Computed values

Q: What does DFT-HSE06 give for CuAl6Si2 (P-62m)?
A: The density of states within about 0.2 eV of the Fermi level is 0.319 states/eV per atom.

Q: What does DFT-PBEsol give for Ba2RhPd (R3m) (+2.25% uniaxial strain along [1-100])?
A: The volume is 35.9 Å³/atom.

Task: estimate the PET-OMat-S (machine-learned potential) result for ordered BeGe$_{0.5}$Si$_{0.5}$P$_2$ (#82).
Answer: elastic constant C44 79.88 GPa, Poisson's ratio (Hill average) 0.199, longitudinal speed of sound in a polycrystal 7.720 km/s, transverse speed of sound in a polycrystal 4.734 km/s and elastic Debye temperature 601.7 K

Task: estimate the DFT-PBEsol result for Ga7P2Sb5 (R3m).
Answer: shear modulus (Hill average) 34.67 GPa, Young's modulus (Hill average) 86.61 GPa, elastic constant C11 108.2 GPa, elastic constant C12 33.57 GPa, elastic constant C13 28.51 GPa and elastic constant C33 120.4 GPa

Q: What does DFT (LDA) give for ordered Mg$_{0.5}$Cd$_{0.5}$Se (#115) ((001)-plane biaxial strain: -2.4%)?
A: The energy relative to the unstrained cell is 4.458 meV/atom and the mean in-plane stress, positive in tension is -1.133 GPa.

Q: What does DFT-PBEsol give for AgAl$_2$O$_3$Cl (#8)?
A: The lowest optical phonon at the zone centre (negative if imaginary) is 24.28 cm⁻¹.

Task: estimate the MACE-MPA-0 (machine-learned potential) result for WB2 (R-3m) (remark: without LO-TO splitting).
Answer: top optical phonon 869 cm-1

Task: estimate the HSE06+BSE result for SrZrAs$_2$O$_8$ (#12) (pressurized to 12 GPa).
Answer: binding energy of the lowest direct exciton 0.797 eV, energy of the lowest bright exciton 4.934 eV and refractive index at 589 nm with excitons 1.964

Task: estimate the DFT-PBEsol result for HfZrVN3 (P-6m2).
Answer: lowest optical phonon at the zone centre (negative if imaginary) 62.79 cm⁻¹, resistivity from phonons at 300 K (in the basal plane) 85.15 μΩ cm, resistivity from phonons at 300 K (along c) 67.87 μΩ cm, electron-phonon coupling constant λ 0.755 and electrons' mean free path at 300 K 1.909 nm

Task: estimate the DFT-r2SCAN result for Sn6CSi3 (R3m) (remark: doubtful: this method may have relaxed the cell to another structure than the given one).
Answer: volume 26.7 Å³/atom

Q: What does DFT (LDA) give for Sn2SiSe6 (R-3)?
A: The lowest optical phonon at the zone centre (negative if imaginary) is 59.21 cm⁻¹.

Q: What does optB88-vdW give for ScWB2 (Amm2)?
A: The density of states within about 0.2 eV of the Fermi level is 0.346 states/eV per atom and the mean Fermi velocity is 4.707 10⁵ m/s.